r²SCAN run on wurtzite AlN (P63mc, hexagonal), substitutional carbon on the aluminum site, charge state +1 (remark: such values missed their lab check) finished: initial-state N 1s ΔBE referenced to the defect-free host (1 atom, distance to defect center 1.6 Å, algebraic minimum over 2 nonequivalent sites at that distance) = 1.69 eV, mean N 1s BE shift vs. defect-free bulk in the initial-state approximation (3 atoms 1.6 Å from the defect centre, higher-valued of 2 groups at this distance) = 1.80 eV